{"compound": "In on Hf's site near the interface of amorphous HfO2 on amorphous In3GaZn2O8", "system": "2.1 Å into the amorphous HfO2 from interface 1, at a site bonded to 8 O", "method": "HISS", "remark": "one site in one model; a metastable level in HSE06; involves a charge at which the stack's own anions bond to each other; the same calculation in HSE06 missed its lab check", "(+1/0) charge transition level above the a-In3GaZn2O8 VBM [eV]": 1.65}
{"compound": "substitutional Al on an In site near the amorphous Al2O3/amorphous In3GaZn2O8 interface", "system": "at a depth of 0.1 Å in amorphous Al2O3 from interface 1, 5-fold coordinated by O", "method": "r²SCAN", "remark": "one site in one model; one charge is only metastable; the glass itself may hold the carrier; involves a charge at which the stack's own anions bond to each other; the same calculation in HSE06 missed its lab check", "(+2/+1) charge transition level above the a-In3GaZn2O8 VBM [eV]": 0.08, "(+2/0) charge transition level above the a-In3GaZn2O8 VBM [eV]": 0.05}